DFT results

Compound & Symmetry & System & Method & Result \\
\hline
NaKCl2 & #123 & neutral Cl-site vacancy (V_Cl) (next to 4 K and 2 Na), vs. pure elements, 32 atoms/cell & PET-OMat-S+D3(BJ) (machine-learned potential) & formation energy 4.6 eV \\
Ga3AlN3P & #8 & Zn atom occupying a Ga lattice site (Zn_Ga) (site 3 of 3), 5.56% Zn doping & r2SCAN+D4 & calculated E_LUMO − E_HOMO 0.000 eV \\